- low-density amorphous InGaZnO4 (5.24 g/cm³), O atom (bonded to 1 Ga and 2 Zn at 1.82 to 1.99 Å), sample 5, generated by quenching, no defect introduced: HSE06 on r2SCAN geometries (remark: such values missed their lab check; a learned potential made the glass) ¹⁷O quadrupole coupling C_Q (eQV_zz/h) 4.79 MHz
- amorphous In-Ga-Zn oxide (In:Ga:Zn = 2:1:1), O atom (bonded to 2 In and 1 Ga at 1.89 to 2.08 Å), defect-free, quenched sample 6: r2SCAN with semicore states (remark: such values missed their lab check; a learned potential made the glass) ¹⁷O quadrupole coupling C_Q (eQV_zz/h) 3.99 MHz
- amorphous indium gallium zinc oxide with an atomic ratio of In:Ga:Zn = 1:3:6, O atom (bonded to 3 Ga; 3.51 Å from the defect) at interstitial H (charge -1; as a hydroxyl; nearest metals Zn at 2.4 Å, Zn at 2.5 Å, Zn at 2.6 Å, Ga at 2.6 Å and Zn at 3.0 Å): HSE06 on r2SCAN geometries (remark: such values missed their lab check; a learned potential made the glass; metals trap two of the electrons, and in HSE06 such forms are almost never as stable as charge +1; includes a lasting rearrangement of the glass) ¹⁷O quadrupole coupling C_Q (eQV_zz/h) 6.18 MHz
- amorphous indium-zinc oxide (1:1 In:Zn), O atom (bonded to 3 In and 1 Zn at 2.11 to 2.30 Å), sample 2, generated by quenching, no defect introduced: LAK on r2SCAN geometries (remark: such values missed their lab check; a learned potential made the glass) ¹⁷O quadrupole coupling C_Q (eQV_zz/h) 2.43 MHz
- amorphous indium-gallium oxide (3:1 In:Ga), O atom (bonded to 2 In and 1 Ga; 1.70 Å from the defect) at an O vacancy holding two H (charge +2; as one H on metal and a hydroxyl; the missing O was bonded to 1 In and 2 Ga; nearest metals Ga at 1.7 Å, Ga at 2.2 Å, In at 2.4 Å, In at 3.2 Å and Ga at 3.4 Å): r2SCAN (remark: such values missed their lab check; a learned potential made the glass; includes a lasting rearrangement of the glass; the sign means little, as η is near 1) ¹⁷O quadrupole coupling C_Q (eQV_zz/h) -2.42 MHz, η (EFG) 0.98
- amorphous indium gallium zinc oxide with an atomic ratio of In:Ga:Zn = 3:1:1, O atom (bonded to 1 In and 2 Ga at 1.84 to 2.22 Å), sample 2, generated by quenching, no defect introduced: LAK on r2SCAN geometries (remark: such values missed their lab check; a learned potential made the glass) ¹⁷O quadrupole coupling C_Q (eQV_zz/h) 3.19 MHz
- amorphous indium gallium zinc oxide with an atomic ratio of In:Ga:Zn = 1:1:2, O atom (bonded to 1 Ga and 3 Zn; 2.96 Å from the defect) at interstitial H (charge +1; as a hydroxyl; nearest metals In at 2.5 Å, In at 2.6 Å, Zn at 2.7 Å, In at 2.8 Å and Zn at 2.8 Å): r2SCAN (remark: such values missed their lab check; a learned potential made the glass) ¹⁷O quadrupole coupling C_Q (eQV_zz/h) 2.10 MHz, η (EFG) 0.62
- amorphous indium gallium zinc oxide with an atomic ratio of In:Ga:Zn = 3:1:2, O atom (bonded to 2 In and 2 Zn at 1.96 to 2.26 Å), sample 4, generated by quenching, no defect introduced: r2SCAN (remark: such values missed their lab check; a learned potential made the glass) ¹⁷O quadrupole coupling C_Q (eQV_zz/h) -2.70 MHz, η (EFG) 0.44
- amorphous gallium-zinc oxide (1:1 Ga:Zn), O atom (bonded to 2 Ga and 2 Zn; 2.75 Å from the defect) at interstitial H (charge -1; as H on metal; nearest metals Zn at 1.6 Å, Ga at 2.6 Å, Zn at 2.6 Å, Zn at 3.0 Å and Ga at 3.1 Å): HSE06 on r2SCAN geometries (remark: such values missed their lab check; a learned potential made the glass; usually not the lowest form at this charge) ¹⁷O quadrupole coupling C_Q (eQV_zz/h) -3.73 MHz
- amorphous gallium-zinc oxide (1:5 Ga:Zn), O atom (bonded to 1 Ga and 2 Zn; 3.52 Å from the defect) at an O vacancy holding one H (charge +1; as H on metal; the missing O was bonded to 4 Zn; nearest metals Zn at 1.8 Å, Zn at 1.9 Å, Zn at 1.9 Å, Zn at 2.7 Å and Ga at 3.8 Å): LAK on r2SCAN geometries (remark: such values missed their lab check; a learned potential made the glass) ¹⁷O quadrupole coupling C_Q (eQV_zz/h) -3.95 MHz
- amorphous In-Ga-Zn oxide (In:Ga:Zn = 5:1:6), O atom (bonded to 3 In; to 4 In without the defect; 3.22 Å from the defect) at an O vacancy holding one H (charge +1; as H on metal; the missing O was bonded to 1 In, 1 Ga and 1 Zn; nearest metals Ga at 1.8 Å, Zn at 2.0 Å, In at 2.5 Å, Zn at 3.3 Å and In at 3.8 Å): LAK on r2SCAN geometries (remark: such values missed their lab check; a learned potential made the glass) ¹⁷O quadrupole coupling C_Q (eQV_zz/h) 3.84 MHz
- amorphous indium gallium zinc oxide with an atomic ratio of In:Ga:Zn = 4:2:3, O atom (bonded to 3 In at 2.07 to 2.16 Å), sample 6, generated by quenching, no defect introduced: r2SCAN (remark: such values missed their lab check; a learned potential made the glass) ¹⁷O quadrupole coupling C_Q (eQV_zz/h) 4.99 MHz, η (EFG) 0.71